{"compound": "clean, distorted cubic TaN(100) surface", "system": "surface Ta atom (bonded to 5 N, and to C of the adsorbate; 0.6 Å below the adsorbate-free surface's top heavy atom) beside intact adsorbed pyridine, at a coverage of 0.65/nm²", "method": "r2SCAN ΔSCF on r2SCAN+rVV10 geometries", "remark": "its lab check passed, but had no case like this; the thin slab distorts; the surface is metastable, as it has a lower form; the slab is probably too thin, so it may be 0.4 eV off", "tantalum 4f7/2 core-electron binding energy shift (ΔCEBE) from the same level in the substrate [eV]": -0.13, "initial-state component of the Ta 4f7/2 binding energy shift with respect to the substrate line [eV]": -0.19, "Ta 4f7/2 core-level shift from the substrate line (final-state part only) [eV]": 0.06}